Within PBEsol on HSE06 geometries, Tc on Hf's site in m-HfO2 (charge 0, spin 3/2, about C1 symmetry, nucleus: Hf with 7 O at 2.05 to 2.27 Å, 3.35 Å from the atom with the most spin) (remark: hardly checked against measurements for such a metal; the isotropic part lacks core polarization) is found to have an isotropic hyperfine coupling constant of ¹⁷⁷Hf of 7.90 MHz and an axial part (A∥ − A_iso)/2 of the ¹⁷⁷Hf hyperfine tensor of 0.42 MHz.